a dielectric-dependent hybrid+SOC gives a β-Al0.75Ga1.25O3/β-Ga2O3 heterostructure, strained to β-Al0.25In0.25Ga1.5O3 (010) (remark: this method failed a lab check: barrier for holes) a VBO (β-Al0.75Ga1.25O3 − β-Ga2O3) of -0.00455 eV.

a dielectric-dependent hybrid+SOC gives a PbZr0.75Ge0.25O3/La0.5Y0.5LuO3 heterostructure, strained to SrZr0.25Sn0.75O3 (001) (remark: this method failed a lab check: barrier for electrons) a CBO (La0.5Y0.5LuO3 − PbZr0.75Ge0.25O3) of 3.21 eV.